one Sn atom on free-standing monolayer 1H-MoSe2 with O in place of one Se of the upper face by rev-vdW-DF2 on r2SCAN+rVV10 geometries (remark: the same calculation in r2SCAN+rVV10 missed its lab check) → E$_b$ at the lowest-energy site, relative to the free atom (positive = bound) 1.46 eV, energy at the top of the pass-through barrier, relative to the atom far from the sheet 2.95 eV, energy at the most stable site relative to an adatom on the pristine sheet -0.35 eV, saddle-point energy for permeation through the sheet, relative to an adatom on the pristine sheet 4.06 eV